First-principles data

A Zn atom (bonded to 4 O at 1.85 to 2.05 Å) in amorphous InGaZnO4 with a low mass density of 4.75 g cm⁻³ (defect-free, quenched sample 6) was studied in r2SCAN (remark: such values missed their lab check; a learned potential made the glass; the sign means little, as η is near 1), where its ⁶⁷Zn quadrupole coupling constant (C_Q) equals -32.2 MHz and its η_Q equals 0.90.